When MoAu2Ag (space group P4/mmm) is calculated with HSE06, the calculated band-gap energy is 0.00 eV.
We ran MACE-MPA-0 (machine-learned potential) on K2GeMoN4 (space group #82) and found that its bulk elastic modulus is 53 GPa.
We ran PBEsol on SrCaIr4Ge4 (space group Cmmm) (+1% biaxial strain in the (001) plane) and found that its DOS within ~0.2 eV of EF is 0.274 states/eV per atom, its strain-induced change in total energy is 2.821 meV per atom and its average in-plane stress (tensile positive) is 2.468 GPa.
When Al5N2P2As (space group #160) (ε_[1-100] = -3%, uniaxial) is calculated with r²SCAN (remark: without LO-TO splitting), the ω_max(Γ) is 726 cm^-1.
We ran r²SCAN on CaZn3O4 (space group #166) and found that its calculated smallest direct gap is 2.276 eV.
When WTaC2 (space group #164) is calculated with r²SCAN, the crystal density is 15.03 g/cm^3, the mean NN distance is 2.197 angstrom, the a is 3.128 angstrom, the unit-cell parameter c is 15.21 angstrom and the average W-site bond length (6 nearest neighbors) is 2.190 angstrom.
We ran PBEsol on Ti4CN3 (space group #47) and found that its volume is 9.4 Å³/atom.
When WMo3C4 (space group #25) is calculated with TM, the E_f is -0.23 eV atom⁻¹.